Formula, Space group, experiment, Theory, Result
face-centered cubic Mg, -, "Mg (P63/mmc): Young's modulus = 44.7 GPa (isotropic); Mg (hexagonal, P63/mmc): shear modulus = 17.7 GPa", DFT-PBE, density of electronic states g(E) within roughly 0.2 eV on either side of the Fermi level 0.469 states/eV per atom; average electron speed at the Fermi level 11.45 10⁵ m/s; Hill-averaged shear modulus GH 15.32 GPa; VRH-averaged elastic modulus E 40.24 GPa; second-order elastic constant C11 46.19 GPa; second-order elastic constant C12 30.71 GPa
W3Ag, Pm-3m, -, DFT (LDA), density of electronic states g(E) within roughly 0.2 eV on either side of the Fermi level 0.531 states/eV per atom; average electron speed at the Fermi level 6.558 10⁵ m/s